Calculated properties

Within rev-vdW-DF2, GeSb2Se2Te2 in R3m (remark: doubtful: the gap is so narrow that the bands may be crossed or inverted) is found to have a calculated minimum direct energy gap of 0.095 eV.
SnCSi2O8 in P3m1 (at 6 GPa) was studied in HSE06@PBE, where its calculated minimum direct energy gap equals 5.106 eV.
Within DFT-PBE, TiHfSi2O8 in I-4m2, No. 119 is found to have a theoretical density of 5.390 g/cc, a mean nearest-neighbour (NN) spacing of 1.710 Å, a cell parameter a of 6.514 Å, a unit-cell parameter c of 5.962 Å and a ⟨d⟩ from the Ti site to its 8 NNs of 2.138 Å.
double perovskite FeCrLa2O6 in R-3, No. 148 (-3% uniaxial deformation along [0001]) was studied in AM05 (remark: not the ground state), where its magnetic moment equals 0.74 μB per atom.
Within DFT-PBE, Al3In3Zr2 in P-4m2, No. 115 (-1.5% uniaxial deformation along [001]) is found to have an atomic volume of 19.9 Å^3/atom.
Within PBE+D3(BJ), ZnHgCdSe3 in P3m1, No. 156 is found to have a heat of formation of -0.43 eV atom⁻¹.
CuK5Sb2 in R-3m, No. 166 (+2.4% equibiaxial strain in (0001), other strain components zero) was studied in DFT (LDA), where its calculated band gap Eg equals 0.79 eV.
ZrHfSrBaO6 in P4/nmm, No. 129 (under +1.5% shear between [001] and [110]) was studied in DFT-PBEsol, where its energy difference ΔE with respect to the unstrained lattice equals 0.824 meV per atom and its shear component of the stress tensor equals 1.225 GPa.
Within DFT-PBE, Ru4NbTaSc2Si4 in Pm, No. 6 (under +3.38% shear between [001] and [100]) is found to have a mean nearest-neighbour (NN) spacing of 2.531 Å, a shortest Ta nearest-neighbour distance of 2.733 Å and a distance from Ta to its farthest first-shell neighbor of 3.611 Å.
Within DFT-PBE, AlCuSiSe4 in I-4, No. 82 is found to have a C33 of 65.35 GPa and a C44 of 34.35 GPa.
Within SevenNet-l3i5+D3(BJ) (machine-learned potential), Ga4Se3S in Pm, No. 6 is found to have a heat of formation of -0.60 eV atom⁻¹.
AlLaCaO4 in I4mm, No. 107 (ε_biax = +2% in the (110) plane) was studied in DFT-PBE, where its atomic volume equals 12.7 Å^3/atom.